Computed values

Task: estimate the r²SCAN result for the barium vanadium oxide Ba3VO5 (I4/mcm).
Answer: net spin moment 0.11 μ_B/atom

Q: What does PBEsol give for HfZrSi2O8 (I-4m2) (-1.5% biaxial strain in the (110) plane)?
A: The theoretical direct band gap is 5.162 eV.

Q: What does PBEsol give for the hafnium tin oxide HfSnO4 (P-4m2) (remark: doubtful: it includes the strain energy of another functional's geometry)?
A: The formation energy per atom is -2.56 eV per atom.

Q: What does r²SCAN+rVV10 give for F3N3Pb2Zr2 (Pmmm) (at a pressure of 10 GPa)?
A: The theoretical energy band gap is 0.00 eV.